Calculated properties

ordered Na0.5Li0.5LaHf2O6 (P1)
functional: GGA-PBEsol
hole mass (harmonic mean over directions): 2.324 m_e

VTaTiC3 (P3m1)
functional: SevenNet-l3i5 (machine-learned potential)
shear modulus (Hill average): 162.5 GPa
Young's modulus (Hill average): 408.8 GPa
elastic constant C11: 500.9 GPa
elastic constant C12: 178.8 GPa
elastic constant C13: 184.3 GPa
elastic constant C33: 440.3 GPa

PbAs2CSe5 (P3m1)
functional: LDA
formation energy: 0.40 eV per atom

ordered Hf0.25Zr0.75O2 (R-3m)
functional: r²SCAN
hole mass (harmonic mean over directions): 0.712 m_e

NaAuClI (Pmm2), on the lattice of AgAuClI
functional: PBE+D3(BJ)
mean distance to the nearest neighbour: 2.586 Å
mean distance from the Na site to its 8 nearest neighbours: 2.941 Å

In3AlGa2P3As3 (P31c)
functional: MACE-MPA-0+D3(BJ) (machine-learned potential)
shear modulus (Hill average): 28.48 GPa
Young's modulus (Hill average): 74.85 GPa
highest zone-centre vibration of the computed cell: 365.8 cm⁻¹
energy relative to the P31m order with 67% unlike pairs: -0.090 meV/atom

CaHfAs2 (R-3m), -1% biaxial strain in the (0001) plane
functional: GGA-PBEsol
volume: 21.7 Å³ per atom

ScInO3 (R3c)
functional: GGA-PBE
remark: without LO-TO splitting
highest zone-center phonon: 609 cm⁻¹